DFT results

Calculations on the (110) surface of Ta5Cr (space group C2/m) (9.1 Å film) with DFT (LDA) (remark: doubtful: it includes the strain energy of another functional's geometry) yield a surface energy of 3.20 J/m2.
Calculations on Ag substituting for In (8-fold site) in La3YIn4 (space group P4/mmm) (1 in 16) with DFT-r2SCAN yield a substitution energy of 0.78 eV.
Calculations on a (100) slab of AgScSe2 (space group P2_12_12_1) (9.9 Å thick film) with optPBE-vdW yield an ionization energy of 5.49 eV.
Calculations on a (11-20) surface slab of CuNiLa2O6 (approx. thickness 11 Å, S instead of the outermost O) with DFT (LDA) yield a work function of 6.67 eV.